{"formula": "BaCo₂P₂O₈", "sg": "R3̄, rhombohedral", "xc": "r²SCAN+U", "rms vibrational amplitude of barium in the c direction at 298 K [Å]": 0.105, "rms displacement of Ba perpendicular to c at 298 K [Å]": 0.092, "rms vibrational amplitude of cobalt in the c direction at 298 K [Å]": 0.092, "rms displacement of Co perpendicular to c at 298 K [Å]": 0.068, "rms vibrational amplitude of phosphorus in the c direction at 298 K [Å]": 0.076, "rms displacement of P perpendicular to c at 298 K [Å]": 0.063}
{"formula": "Al₂Sr₅As₆", "sg": "Pbam, orthorhombic", "xc": "r²SCAN+rVV10", "remark": "without LO-TO splitting", "top zone-centre optical mode [cm^-1]": 351}